DFT results

When RaPtCl<sub>5</sub> (C2/c) is calculated with r²SCAN+rVV10, the electron DOS mass m<sub>de</sub> is 1.8 mₑ, the conduction band effective density of states N<sub>c</sub> at room temperature is 6.2e+19 per cm³, the ΔE to next CB (same spin) is 0.00 eV, the hole effective mass is 0.10 mₑ, the DOS effective mass m*<sub>DOS</sub> (holes) is 2.5 mₑ and the effective density of states in the valence band at room temperature is 9.6e+19 per cm³.
We ran r2SCAN on Mg<sub>8</sub>Zn<sub>2</sub>Sn (C2/m) and found that its real part of the relative permittivity at 633 nm is -27 and its optical dielectric constant (imaginary part, 633 nm) is 29.
When Sc<sub>3</sub>PtAuIn<sub>3</sub> (P-6) is calculated with r2SCAN, the ρλ figure of merit along the worst transport axis is 25.3 ×10⁻¹⁶ Ω m².
We ran r2SCAN on RuAlSi (P-1) and found that its L* value is 73, its a* value is 0.00, its colour coordinate b* is -2 and its chroma in the CIE L*a*b* colour space is 2.
We ran r²SCAN+U+rVV10 on Na<sub>2</sub>V<sub>3</sub>Br<sub>8</sub> (R-3m) and found that its in-plane (ab) electron effective mass is 2.2 mₑ and its electron effective mass along the c axis is 2.7 mₑ.
When NaMg<sub>4</sub>Pd<sub>5</sub> (P4/mmm) is calculated with r2SCAN, the free-carrier plasma frequency is 5.85 eV, the rms Fermi velocity ⟨v_F²⟩^(1/2) is 9.02 ×10⁵ m/s, the ρλ is 14.2 ×10⁻¹⁶ Ω m², the lowest free-carrier plasma energy is 5.42 eV, the ω<sub>p</sub>,max is 6.05 eV and the product of resistivity and electron mean free path along the most favourable axis is 13.2 ×10⁻¹⁶ Ω m².
We ran r2SCAN on Ca<sub>2</sub>AgSi<sub>3</sub> (Fmmm) and found that its Ag 4d orbital occupancy per atom is 9.8, its occupied Ag 4d band center relative to the Fermi level is -5.88 eV, its Si 3p orbital occupancy per atom is 3.5 and its occupied Si 3p band center relative to the Fermi level is -3.18 eV.
When BaSrGa<sub>2</sub>Al<sub>2</sub> (P4mm) is calculated with r2SCAN, the electric field gradient V<sub>zz</sub> at Ba is 1.01 ×10²¹ V/m², the η<sub>Q</sub>(Ba) is 0.00, the magnitude of the Ba quadrupole coupling constant is 5.79 MHz, the position of the highest-frequency peak in the barium NQR spectrum is 2.89 MHz, the electric field gradient V<sub>zz</sub> at Sr is 3.23 ×10²¹ V/m² and the η<sub>Q</sub>(Sr) is 0.00.
When Li<sub>2</sub>CrPoO<sub>6</sub> (R3) is calculated with r2SCAN, the VB1–VB2 splitting is 0.44 eV.
When Sc<sub>2</sub>ZrRh<sub>3</sub> (Cmmm) is calculated with r2SCAN, the magnitude of the Zr quadrupole coupling constant is 3.22 MHz and the position of the highest-frequency peak in the zirconium NQR spectrum is 0.960 MHz.
When trirutile LiFe<sub>2</sub>F<sub>6</sub> (P4<sub>2</sub>/mnm) is calculated with r²SCAN+U, the average QTAIM atomic volume of Li is 2.9 Å3, the average QTAIM atomic volume of Fe is 8.2 Å3 and the average QTAIM atomic volume of F is 13.3 Å3.
We ran r2SCAN on Hf<sub>2</sub>Pd<sub>4</sub>Au<sub>3</sub> (C2/m) and found that its R(450 nm) is 52 %, its R(550 nm) is 49 %, its R(633 nm) is 49 % and its R(650 nm) is 48 %.
When Gd2O2(CN2) (P-3m1) is calculated with r2SCAN, the in-plane (ab) electron effective mass is 4.5 mₑ and the electron effective mass along the c axis is 39 mₑ.
When Ir<sub>3</sub>Zn<sub>2</sub>Si (Cmmm) is calculated with r2SCAN, the heat of formation is -0.46 eV per atom.
When Sr<sub>6</sub>AsN<sub>2</sub>I<sub>3</sub> (C2/m) is calculated with r²SCAN+rVV10, the electron DOS mass m<sub>de</sub> is 1.3 mₑ, the conduction band effective density of states N<sub>c</sub> at room temperature is 3.9e+19 per cm³, the spacing of the two lowest CBs is 0.30 eV, the hole effective mass is 6.4 mₑ, the DOS effective mass m*<sub>DOS</sub> (holes) is 8.4 mₑ and the effective density of states in the valence band at room temperature is 6.1e+20 per cm³.
When Ba<sub>6</sub>PSe<sub>4</sub> (Cmcm) is calculated with r²SCAN+rVV10, the heat of formation is -1.98 eV per atom.
We ran r²SCAN+U on RaYCuFeO<sub>5</sub> (P4mm) and found that its O 2p orbital occupancy per atom is 5.2 and its mean energy of the filled oxygen 2p states measured from the valence band edge is -2.49 eV.
When AuAlTe2 (I-42m) is calculated with r²SCAN+rVV10, the heat of formation is -0.29 eV per atom.
When AgBi (P6<sub>3</sub>/mmc) is calculated with r²SCAN+rVV10, the average QTAIM atomic volume of Ag is 20.4 Å3 and the average QTAIM atomic volume of Bi is 29.9 Å3.
When CoIr<sub>2</sub>Ge<sub>4</sub> (C2/m) is calculated with r2SCAN, the free-carrier plasma frequency is 4.14 eV, the rms Fermi velocity ⟨v_F²⟩^(1/2) is 4.80 ×10⁵ m/s, the ρλ is 15.0 ×10⁻¹⁶ Ω m², the lowest free-carrier plasma energy is 2.73 eV, the ω<sub>p</sub>,max is 5.70 eV and the product of resistivity and electron mean free path along the most favourable axis is 8.65 ×10⁻¹⁶ Ω m².
We ran r2SCAN on PtAgAu<sub>6</sub> (P4/mmm) and found that its R(450 nm) is 54 %, its R(550 nm) is 59 %, its R(633 nm) is 65 % and its R(650 nm) is 67 %.
We ran r2SCAN on Pb<sub>4</sub>Cu(SO<sub>4</sub>)<sub>2</sub>(OH)<sub>6</sub> (P-1) and found that its net magnetization is 0.04 μB per atom.
We ran r2SCAN on La<sub>2</sub>RhZn (P2<sub>1</sub>/m) and found that its R(450 nm) is 50 %, its R(550 nm) is 49 %, its R(633 nm) is 54 % and its R(650 nm) is 55 %.
When AgCrO<sub>4</sub> (P2<sub>1</sub>/c) is calculated with r2SCAN, the electron effective mass along the c axis is 0.97 mₑ, the electron mass parallel to the b-axis is 2.6 mₑ and the electron effective mass perpendicular to the bc plane is 48 mₑ.